the reaction Sc(cyclo[CCHCHCHCH])* → Sc* + cyclo[CCHCHCHCH]* on Al/Sc-terminated Al3Sc(111) precovered with 10.3 N per nm², 1.16 nm² cell; rev-vdW-DF2 (remark: the barrier may be far too high, as the path may not begin at the reactant's lowest pose; the saddle has no imaginary mode on a rigid slab; the surface itself rearranges; the layer rearranges into a higher form than its reference, and a lower one may exist; may include a further rebuilding of the surface); Sc-C bond length in the transition state (breaking bond) 2.63 Å; E_ZPE(TS) − E_ZPE(IS) -0.05 eV